Computed values

Compound; System; Theory; Remark; Vacuum work function [eV]
VAlSe4; nanosheet; SCAN; -; 5.58
Sn2TiZrTe8; nanosheet; DFT (LDA); -; 5.22
Ta3VSe8; sheet; hybrid DFT (HSE06); doubtful: this k-mesh is coarse for a metal; 4.76
MoReSe4; nanosheet; DFT-PBE; -; 4.31